Compound & Symmetry & Method & Remark & Alloy formation enthalpy from the Pmn21 parent compounds SnGeSe2 and SnGeTe2 [meV/atom] \\
\hline
Sn2Ge2TeSe3 & Pm & PET-MAD-S 1.6 (machine-learned potential) & doubtful: it includes the strain energy of another functional's geometry & 0.718 \\